| Crystal | Space group | Case | Theory | Remark | Energy of formation [eV] |
|---|---|---|---|---|---|
| BaPd$_{2}$Ge | P6$_{3}$/mmc | neutral vacant Pd site, 32-atom supercell, referenced to the pure elements | r²SCAN | - | 0.9 |
| YSc$_{2}$N | R$\bar{3}$m | neutral Y-on-Sc antisite defect, 36-atom supercell, referenced to the pure elements | LDA | doubtful: it includes the strain energy of another functional's geometry | 0.2 |
| Pd$_{3}$SbO$_{8}$ | R$\bar{3}$m | neutral O interstitial, 24-atom supercell, referenced to the pure elements | MACE-MPA-0 (machine-learned potential) | - | 1.3 |
| NbW3S6Te2 | Cm | neutral S vacancy (site 4 of 6), 24-atom cell, from the pure elements | r²SCAN | doubtful: it includes the strain energy of another functional's geometry | 3.7 |
| HfSn$_{2}$Pt$_{2}$S$_{10}$ | P3m1 | neutral S-on-Pt antisite defect (site 2 of 2), 45-atom supercell, referenced to the pure elements | r2SCAN+rVV10 | - | 2.9 |
| K$_{3}$ScTa$_{2}$O$_{9}$ | P$\bar{3}$m1 | neutral vacant O site (next to 1 Sc and 1 Ta), 30-atom supercell, referenced to the pure elements | vdW-DF | doubtful: it includes the strain energy of another functional's geometry | 0.4 |
| Pd$_{2}$Ni$_{2}$AgIn$_{5}$ | P3m1 | neutral vacant In site (site 5 of 5), 30-atom supercell, referenced to the pure elements | MACE-MPA-0 (machine-learned potential) | - | 1.9 |
| ScAl$_{2}$N$_{3}$ | P$\bar{6}$m2 | neutral vacant N site (next to 3 Al and 2 Sc), 48-atom supercell, referenced to the pure elements | HSE06 | doubtful: it includes the strain energy of another functional's geometry | 5.0 |
| Fe6BGe2 | P-62m | neutral Ge vacancy, 27-atom cell, from the pure elements | PET-OMat-S (machine-learned potential) | - | 1.7 |
| TaNb$_{4}$VC$_{3}$ | P1 | neutral vacant vanadium site, 36-atom supercell, referenced to the pure elements | TM | doubtful: it includes the strain energy of another functional's geometry | 4.9 |
| SrAsH | R3m | neutral H interstitial, 36-atom cell, from the pure elements | MACE-MPA-0+D3(BJ) (machine-learned potential) | - | 0.4 |
| MgAuIn | P-62m | neutral Mg-on-Au antisite (next to 3 In and 6 Mg), 27-atom cell, from the pure elements | PET-OMat-S (machine-learned potential) | - | 1.0 |
| BaAgSi | Immm | neutral Si-on-Ag antisite defect, 24-atom supercell, referenced to the pure elements | HSE06 | doubtful: it includes the strain energy of another functional's geometry | -0.5 |
| Si$_{3}$Ge$_{2}$Sn | I$\bar{4}$m2 | neutral vacant Si site (next to 2 Ge and 2 Si), 30-atom supercell, referenced to the pure elements | HSE06 | doubtful: it includes the strain energy of another functional's geometry | 1.3 |
| GaB$_{4}$P$_{4}$Sb | I$\bar{4}$ | neutral H in an interstitial position, 30-atom supercell, referenced to the pure elements | r²SCAN | - | 2.0 |
| Pb$_{3}$SnSSe$_{3}$ | P1 | neutral Se-on-Sn antisite defect, 32-atom supercell, referenced to the pure elements | GGA-PBEsol | - | 2.0 |
| CdZnIn$_{4}$O$_{8}$ | C2/m | neutral Zn interstitial, 28-atom supercell, referenced to the pure elements | SevenNet-l3i5 (machine-learned potential) | - | 1.9 |
| HfGeO$_{4}$ | C2/c | neutral Ge-on-Hf antisite defect, 24-atom supercell, referenced to the pure elements | MS2 | doubtful: it includes the strain energy of another functional's geometry | 8.2 |
| SrPd2ZnGa | I-4m2 | neutral O interstitial, 25-atom cell, from the pure elements | GGA-PBEsol | - | -2.3 |
| SnSiO4 | Cmmm | neutral F interstitial, 24-atom cell, from the pure elements | HSE06 | doubtful: it includes the strain energy of another functional's geometry | 1.4 |
| Ti$_{5}$Ru$_{2}$C$_{3}$ | R$\bar{3}$m | neutral B in an interstitial position, 40-atom supercell, referenced to the pure elements | r²SCAN | - | -0.4 |
| La2Zn4GaAl3 | P-4m2 | neutral La vacancy, 30-atom cell, from the pure elements | HSE06 | doubtful: it includes the strain energy of another functional's geometry | 4.8 |
| La$_{3}$ScSn$_{12}$ | P4/mmm | neutral C in an interstitial position, 32-atom supercell, referenced to the pure elements | PET-OMAD-S (machine-learned potential) | - | 2.1 |
| YCu$_{2}$Ga$_{2}$ | P4/nmm | neutral vacant Ga site (5-fold site), 30-atom supercell, referenced to the pure elements | r2SCAN+SOC | doubtful: it includes the strain energy of another functional's geometry | 2.2 |